At the r2SCAN + spin-orbit coupling level, NiRh4Ir4 intermetallic in No. 139 shows a μ_orb of Ni (spins ∥ c) of 0.018 μ_B, a μ_orb of Ir (spins ∥ c) of 0.012 μ_B, a Ni orbital moment for magnetization along the a axis of 0.000 μ_B, a Rh orbital moment for magnetization along the a axis of 0.009 μ_B and an Ir orbital moment for magnetization along the a axis of 0.010 μ_B.